Pt(111), with a quarter layer of O in fcc hollows (2×2), surface Pt atom (bonded to 9 Pt, and to N of the adsorbate; 1.1 Å below the adsorbate-free surface's top heavy atom) beside reacted pyridine (split into C5H4N (on O and Pt) and H (on Pt)), coverage 0.94 per nm²
functional: r2SCAN on r2SCAN+rVV10 geometries
remark: other products may be lower
Bader charge of Pt (ground state): 0.16 e
Bader charge of Pt (with the core hole, counting its charge): 0.17 e